DFT results

(102) V2Nb3Al10Li5N20 surface (P21, no. 4) / DFT-r2SCAN (remark: may be polar) / surface energy 1.90 J/m²
Hf2B2C (P63/mmc), (11-28) surface / DFT-r2SCAN / surface energy 3.10 J/m²
(10-10) Os3PaB surface (P-6m2, no. 187) / r²SCAN+rVV10 / surface energy 2.49 J/m²
(1-12) Ta2BiLaCa4O12 surface (P1, no. 1) / DFT-r2SCAN / surface energy 1.18 J/m²